{"formula": "Li3Be2B", "sg": "R-3m", "xc": "r2SCAN", "formation energy from the elements [eV per atom]": 0.1}
{"formula": "ZrCuSi2", "sg": "P4/nmm", "xc": "PBE", "formation energy from the elements [eV per atom]": -0.5}
{"formula": "rhombohedral TiF3", "experimental value": "formation enthalpy -1435.5 kJ/mol (298.15 K)", "xc": "r2SCAN", "formation energy from the elements [eV per atom]": -3.6}
{"formula": "K2HgF2", "sg": "P4/nmm", "xc": "r2SCAN", "formation energy from the elements [eV per atom]": -2.3}
{"formula": "NiMnCl4", "sg": "P2/m", "xc": "PBE", "formation energy from the elements [eV per atom]": -0.9}
{"formula": "K2TeBr4", "sg": "P4/mmm", "xc": "r2SCAN", "formation energy from the elements [eV per atom]": -1.3}
{"formula": "LiAuTe4", "sg": "P2/c", "xc": "r²SCAN+rVV10", "formation energy from the elements [eV per atom]": -0.3}
{"formula": "FeBe3", "sg": "P4/mmm", "xc": "r2SCAN", "formation energy from the elements [eV per atom]": -0.1}
{"formula": "Ti2CF2 MXene", "xc": "r²SCAN+rVV10", "formation energy from the elements [eV per atom]": -2.4}
{"formula": "CsIrSe2", "sg": "R-3m", "xc": "PBE", "formation energy from the elements [eV per atom]": -0.6}
{"formula": "LuNi2Ge2", "sg": "I4/mmm", "xc": "r2SCAN", "formation energy from the elements [eV per atom]": -0.7}
{"formula": "hexagonal U3O8", "experimental value": "U3O8 (Amm2): formation enthalpy -854.4 kcal/mol (298 K, combustion calorimetry)", "xc": "r2SCAN", "formation energy from the elements [eV per atom]": -3.4}
{"formula": "LaRhBi", "sg": "Pnma", "xc": "r2SCAN", "formation energy from the elements [eV per atom]": -0.9}
{"formula": "MgBe4TeSe4", "sg": "P21", "xc": "HSEsol", "formation energy from the elements [eV per atom]": -0.9}
{"formula": "UPt2Cd2", "sg": "I4/mmm", "xc": "r2SCAN", "formation energy from the elements [eV per atom]": -0.5}
{"formula": "CsCuBrCl2", "sg": "I4/mcm", "xc": "r²SCAN+rVV10", "formation energy from the elements [eV per atom]": -1.4}
{"formula": "CaY2Se4", "sg": "C2/m", "xc": "HSEsol", "formation energy from the elements [eV per atom]": -2.2}
{"formula": "CuRe2O8", "sg": "C2/m", "xc": "r2SCAN", "formation energy from the elements [eV per atom]": -1.5}
{"formula": "Pr2Mn2O7", "sg": "Fd-3m", "xc": "r²SCAN+U", "formation energy from the elements [eV per atom]": -2.7}
{"formula": "Zr2TiFe3Si3", "sg": "Ima2", "case": "non-spin-polarized", "xc": "r2SCAN", "formation energy from the elements [eV per atom]": -0.6}
{"formula": "BAsH2", "sg": "P3m1", "xc": "r2SCAN", "formation energy from the elements [eV per atom]": -0.1}
{"formula": "ZnPt(CN)3", "sg": "C2/m", "xc": "r2SCAN", "formation energy from the elements [eV per atom]": 0.1}
{"formula": "EuNiSi", "sg": "I41md", "xc": "r2SCAN", "formation energy from the elements [eV per atom]": -0.6}
{"formula": "NaLiF2", "sg": "Fd-3m", "xc": "r2SCAN", "formation energy from the elements [eV per atom]": -3.0}